Calculated properties

Calculations on the fourth transition state in the aqueous cleavage of the Si-Ge bond of SiH(GeH3)(OH)-GeH3 (a cluster model of SiGe) by HF2⁻ (3 further explicit waters, etchant at 1 mol/L, associative path; at this point: H transfer) with ωB97M-V/SMD//B3LYP-D4 yield an intrinsic atomic orbital charge on the central Si of 1.36 e and an intrinsic atomic orbital charge on the leaving Ge of -0.22 e.

With ωB97M-V/SMD//B3LYP-D4, we obtain for the second intermediate in the aqueous cleavage of the Si-Ge bond of Si(GeH3)(OH)2-GeH3 (a cluster model of SiGe) by HF2⁻ (no further explicit waters, etchant at 1 mol/L, associative path; at this point: with the bond broken and a new group on the center) an intrinsic atomic orbital charge on the central Si of 1.61 e, an intrinsic atomic orbital charge on the leaving Ge of -0.33 e and a Si-F Wiberg bond order (new bond) of 0.60.

Calculations on the second transition state in the aqueous cleavage of the Si-Si bond of SiH2(OH)-SiH2PH2 (a cluster model of phosphorus-doped silicon) by water (3 further explicit waters, in pure water, direct path with no adduct; at this point: H transfer) with ωB97M-V/SMD//B3LYP-D4 yield an intrinsic atomic orbital charge on the central Si of 1.37 e and an intrinsic atomic orbital charge on the leaving Si of 0.03 e.

With ωB97M-V/SMD//B3LYP-D4, we obtain for the second intermediate in the aqueous cleavage of the Si-Si bond of Si(SiH3)2(OH)-SiH3 (a cluster model of silicon) by HF2⁻ (3 further explicit waters, etchant at 1 mol/L, associative path; at this point: with the bond broken and a new group on the center) an intrinsic atomic orbital charge on the central Si of 1.10 e, an intrinsic atomic orbital charge on the leaving Si of -0.23 e and a Si-F Wiberg bond order (new bond) of 0.57.

With ωB97M-V/SMD//B3LYP-D4, we obtain for the second intermediate in the aqueous cleavage of the Si-Si bond of SiH(OH)-SiH2 in the ring SiH(OH)(SiH2)4 (a cluster model of amorphous silicon) by HF2⁻ (3 further explicit waters, etchant at 1 mol/L, associative path; at this point: with the bond broken and a new group on the center) an intrinsic atomic orbital charge on the central Si of 1.28 e, an intrinsic atomic orbital charge on the leaving Si of -0.34 e and a Si-F Wiberg bond order (new bond) of 0.60.

Calculations on the second intermediate in the aqueous cleavage of the Si-Si bond of Si(OSiH3)3-SiH3 (a cluster model of silicon under its native oxide) by HF2⁻ (3 further explicit waters, etchant at 1 mol/L, associative path; at this point: with the bond broken and a new group on the center) with ωB97M-V/SMD//B3LYP-D4 yield an intrinsic atomic orbital charge on the central Si of 2.00 e, an intrinsic atomic orbital charge on the leaving Si of -0.27 e and a Si-F Wiberg bond order (new bond) of 0.63.

Calculations on the second intermediate in the aqueous cleavage of the Si-Si bond of Si(SiH3)2(OH)-SiH3 (a cluster model of silicon) by OH⁻ (3 further explicit waters, etchant at 1 mol/L, associative path; at this point: with the bond broken and a new group on the center) with ωB97M-V/SMD//B3LYP-D4 yield an intrinsic atomic orbital charge on the central Si of 1.06 e and an intrinsic atomic orbital charge on the leaving Si of -0.24 e.

Calculations on the second intermediate in the aqueous cleavage of the Si-H bond of Si(SiH3)3-H (a cluster model of silicon) by OH⁻ with N(CH3)4⁺ (3 further explicit waters, etchant at 1 mol/L, its parts already together, associative path; at this point: with the bond broken and a new group on the center) with ωB97M-V/SMD//B3LYP-D4 yield an intrinsic atomic orbital charge on the central Si of 0.51 e, an intrinsic atomic orbital charge on the leaving H of -0.63 e and a Si-O Wiberg bond order (new bond) of 0.77.

Calculations on the third intermediate in the aqueous cleavage of the Si-C bond of Si(CH2SiH3)2(OH)-CH2SiH3 (a cluster model of SiC or SiCO) by acid hydrolysis with H3O⁺ (3 further explicit waters, etchant at 1 mol/L, dissociative path; at this point: with the bond broken and nothing in its place) with ωB97M-V/SMD//B3LYP-D4 yield an intrinsic atomic orbital charge on the central Si of 1.64 e and an intrinsic atomic orbital charge on the leaving C of -0.89 e.

Calculations on the third transition state in the aqueous cleavage of the Si-Si bond of SiF-Si across the dimer of a nine-atom cage cut from Si(100) and capped with H (a cluster model of silicon) by OH⁻ (3 further explicit waters, etchant at 1 mol/L, associative path; at this point: H transfer) with ωB97M-V/SMD//B3LYP-D4 yield an intrinsic atomic orbital charge on the central Si of 1.15 e and an intrinsic atomic orbital charge on the leaving Si of -0.22 e.

With ωB97M-V/SMD//B3LYP-D4, we obtain for the third intermediate in the aqueous cleavage of the Si-Si bond of SiHF2-SiH3 (a cluster model of silicon) by F⁻ (3 further explicit waters, etchant at 1 mol/L, associative path; at this point: with the bond broken and a new group on the center) an intrinsic atomic orbital charge on the central Si of 1.80 e, an intrinsic atomic orbital charge on the leaving Si of -0.26 e and a Si-O Wiberg bond order (new bond) of 0.58.

With ωB97M-V/SMD//B3LYP-D4, we obtain for the third transition state in the aqueous cleavage of the Si-Si bond of SiH(OSiH3)2-SiH3 (a cluster model of silicon's native oxide) by F⁻ (3 further explicit waters, etchant at 1 mol/L, associative path; at this point: Si-O forms) an intrinsic atomic orbital charge on the central Si of 1.69 e, an intrinsic atomic orbital charge on the leaving Si of -0.29 e and a Si-O Wiberg bond order (forming bond) of 0.24.

With ωB97M-V/SMD//B3LYP-D4, we obtain for the second intermediate in the aqueous cleavage of the Si-Si bond of Si(OH)3-SiH3 (a cluster model of silicon) by water (helped by F⁻) (3 further explicit waters, etchant at 1 mol/L, associative path; at this point: with the bond broken and a new group on the center) an intrinsic atomic orbital charge on the central Si of 1.94 e and an intrinsic atomic orbital charge on the leaving Si of -0.27 e.

Calculations on the second intermediate in the aqueous cleavage of the Si-Si bond of SiH2F-SiH3 (a cluster model of silicon) by water (3 further explicit waters, in pure water, associative path; at this point: with the bond broken and a new group on the center) with ωB97M-V/SMD//B3LYP-D4 yield an intrinsic atomic orbital charge on the central Si of 1.42 e, an intrinsic atomic orbital charge on the leaving Si of -0.18 e and a Si-O Wiberg bond order (new bond) of 0.83.

Calculations on the second intermediate in the aqueous cleavage of the Si-Si bond of SiH2-SiH2 in the ring SiH2(SiH2)3 (a cluster model of amorphous silicon) by F⁻ (3 further explicit waters, etchant at 1 mol/L, associative path; at this point: with the bond broken and a new group on the center) with ωB97M-V/SMD//B3LYP-D4 yield an intrinsic atomic orbital charge on the central Si of 0.89 e, an intrinsic atomic orbital charge on the leaving Si of -0.37 e and a Si-F Wiberg bond order (new bond) of 0.53.

Calculations on the third transition state in the aqueous cleavage of the Si-Si bond of Si(GeH3)2(OH)-SiH3 (a cluster model of SiGe) by HF2⁻ (3 further explicit waters, etchant at 1 mol/L, associative path; at this point: H transfer) with ωB97M-V/SMD//B3LYP-D4 (remark: the vibrations don't confirm a saddle) yield an intrinsic atomic orbital charge on the central Si of 1.17 e and an intrinsic atomic orbital charge on the leaving Si of -0.20 e.

With ωB97M-V/SMD//B3LYP-D4, we obtain for the second intermediate in the aqueous cleavage of the Si-Si bond of SiH(OH)2-SiH3 (a cluster model of silicon) by HF2⁻ (3 further explicit waters, etchant at 1 mol/L, associative path; at this point: with the bond broken and a new group on the center) an intrinsic atomic orbital charge on the central Si of 1.72 e, an intrinsic atomic orbital charge on the leaving Si of -0.22 e and a Si-F Wiberg bond order (new bond) of 0.60.

Calculations on the third transition state in the aqueous cleavage of the Si-H bond of Si(SiH3)(PH2)(OH)-H (a cluster model of silicon with phosphorus) by OH⁻ (3 further explicit waters, etchant at 1 mol/L, associative path; at this point: H transfer) with ωB97M-V/SMD//B3LYP-D4 yield an intrinsic atomic orbital charge on the central Si of 1.21 e and an intrinsic atomic orbital charge on the leaving H of -0.45 e.

With ωB97M-V/SMD//B3LYP-D4, we obtain for the intermediate in the aqueous cleavage of the Si-Ge bond of SiH2(OH)-Ge(SiH3)3 (a cluster model of SiGe) by OH⁻ (3 further explicit waters, etchant at 1 mol/L, direct path with no adduct; at this point: with the bond broken and a new group on the center) an intrinsic atomic orbital charge on the central Si of 1.37 e and an intrinsic atomic orbital charge on the leaving Ge of -0.62 e.

With ωB97M-V/SMD//B3LYP-D4, we obtain for the intermediate in the aqueous cleavage of the Si-H bond of Si(SiH3)3-H (a cluster model of silicon) by NH3 (3 further explicit waters, etchant at 1 mol/L, direct path with no adduct; at this point: with the bond broken and a new group on the center) an intrinsic atomic orbital charge on the central Si of 0.32 e, an intrinsic atomic orbital charge on the leaving H of -0.51 e and a Si-N Wiberg bond order (new bond) of 0.71.

With ωB97M-V/SMD//B3LYP-D4, we obtain for the second transition state in the aqueous cleavage of the Si-Si bond of SiH(GeH3)2-SiH3 (a cluster model of SiGe) by water (3 further explicit waters, in pure water, direct path with no adduct; at this point: 3 H transfers) an intrinsic atomic orbital charge on the central Si of 0.74 e and an intrinsic atomic orbital charge on the leaving Si of -0.21 e.

Calculations on the second intermediate in the aqueous cleavage of the Si-Si bond of Si(OH)2F-SiH3 (a cluster model of silicon) by F⁻ (3 further explicit waters, etchant at 1 mol/L, associative path; at this point: with the bond broken and a new group on the center) with ωB97M-V/SMD//B3LYP-D4 yield an intrinsic atomic orbital charge on the central Si of 2.04 e and an intrinsic atomic orbital charge on the leaving Si of -0.24 e.

Calculations on the third transition state in the aqueous cleavage of the Si-Sn bond of Si(OH)3-SnH3 (a cluster model of SiGeSn) by OH⁻ (3 further explicit waters, etchant at 1 mol/L, associative path; at this point: H transfer) with ωB97M-V/SMD//B3LYP-D4 yield an intrinsic atomic orbital charge on the central Si of 1.90 e and an intrinsic atomic orbital charge on the leaving Sn of 0.22 e.

Calculations on the second transition state in the aqueous cleavage of the Si-Si bond of SiF-Si across the dimer of a nine-atom cage cut from Si(100) and capped with H (a cluster model of silicon) by water (3 further explicit waters, in pure water, direct path with no adduct; at this point: 2 H transfers) with ωB97M-V/SMD//B3LYP-D4 yield an intrinsic atomic orbital charge on the central Si of 1.13 e and an intrinsic atomic orbital charge on the leaving Si of -0.23 e.

Calculations on the third transition state in the aqueous cleavage of the Si-Sn bond of Si(OH)3-SnH3 (a cluster model of SiGeSn) by water (3 further explicit waters, in pure water, associative path; at this point: Si-O forms) with ωB97M-V/SMD//B3LYP-D4 yield an intrinsic atomic orbital charge on the central Si of 1.92 e, an intrinsic atomic orbital charge on the leaving Sn of -0.20 e and a Si-O Wiberg bond order (forming bond) of 0.25.

Calculations on the third transition state in the aqueous cleavage of the Si-H bond of Si-H at a corner of a ten-atom cage cut from silicon and capped with H, as on a (111) face (a cluster model of silicon) by F⁻ (3 further explicit waters, etchant at 1 mol/L, associative path; at this point: 2 H transfers) with ωB97M-V/SMD//B3LYP-D4 yield an intrinsic atomic orbital charge on the central Si of 0.59 e and an intrinsic atomic orbital charge on the leaving H of -0.40 e.

With ωB97M-V/SMD//B3LYP-D4, we obtain for the intermediate in the aqueous cleavage of the Si-As bond of SiH2(OH)-AsH2 (a cluster model of arsenic-doped silicon) by water (3 further explicit waters, in pure water, direct path with no adduct; at this point: with the bond broken and a new group on the center) an intrinsic atomic orbital charge on the central Si of 1.39 e and an intrinsic atomic orbital charge on the leaving As of -0.59 e.

Calculations on the fourth transition state in the aqueous cleavage of the Si-Si bond of SiH2(OH)-SiF3 (a cluster model of silicon) by water (3 further explicit waters, in pure water, associative path; at this point: 2 H transfers) with ωB97M-V/SMD//B3LYP-D4 yield an intrinsic atomic orbital charge on the central Si of 1.37 e and an intrinsic atomic orbital charge on the leaving Si of 1.28 e.

With ωB97M-V/SMD//B3LYP-D4, we obtain for the second intermediate in the aqueous cleavage of the Si-Si bond of SiH(SiH3)(OH)-SiH3 (a cluster model of silicon) by F⁻ (3 further explicit waters, etchant at 1 mol/L, associative path; at this point: with the bond broken and a new group on the center) an intrinsic atomic orbital charge on the central Si of 1.26 e, an intrinsic atomic orbital charge on the leaving Si of -0.20 e and a Si-F Wiberg bond order (new bond) of 0.58.

With ωB97M-V/SMD//B3LYP-D4, we obtain for the fifth transition state in the aqueous cleavage of the Si-H bond of Si(SiH3)(NH2)(OH)-H (a cluster model of silicon with nitrogen) by F⁻ (3 further explicit waters, etchant at 1 mol/L, associative path; at this point: H transfer) an intrinsic atomic orbital charge on the central Si of 1.54 e and an intrinsic atomic orbital charge on the leaving H of -0.51 e.

Calculations on the second intermediate in the aqueous cleavage of the Si-Si bond of Si(SiH3)F2-SiH3 (a cluster model of silicon) by water (helped by HF) (3 further explicit waters, etchant at 1 mol/L, associative path; at this point: with the bond broken and a new group on the center) with ωB97M-V/SMD//B3LYP-D4 yield an intrinsic atomic orbital charge on the central Si of 1.61 e, an intrinsic atomic orbital charge on the leaving Si of -0.17 e and a Si-O Wiberg bond order (new bond) of 0.81.

With ωB97M-V/SMD//B3LYP-D4, we obtain for the second intermediate in the aqueous cleavage of the Si-Si bond of Si(SiH3)F2-SiH3 (a cluster model of silicon) by water (helped by F⁻) (3 further explicit waters, etchant at 1 mol/L, associative path; at this point: with the bond broken and a new group on the center) an intrinsic atomic orbital charge on the central Si of 1.64 e, an intrinsic atomic orbital charge on the leaving Si of -0.26 e and a Si-O Wiberg bond order (new bond) of 0.79.